Calculated properties

At the RPBE level, Cu diffusion along the (11-21)[1-100] symmetric tilt grain boundary in hcp Ru (remark: the same calculation in r2SCAN missed its lab check) shows a migration barrier of the pair of substitutional Cu and a vacancy on Ru sites (along [1-100]) of 1.27 eV and a migration barrier of the pair of substitutional Cu and a vacancy on Ru sites (along [11-2-6]) of 1.27 eV.